Simulation summary

- melt-quenched amorphous InGaZnO4 (quench rate 3 K/ps), O atom (bonded to 3 Ga; 2.80 Å from the defect) at an O vacancy (charge +2; the missing O was bonded to 1 In and 2 Ga; nearest metals Ga at 2.2 Å, In at 2.5 Å, Ga at 2.7 Å, Ga at 3.2 Å and In at 3.7 Å): r2SCAN (remark: such values missed their lab check; a learned potential made the glass; includes a lasting rearrangement of the glass) NQCC C_Q for ¹⁷O 4.16 MHz, EFG tensor asymmetry 0.39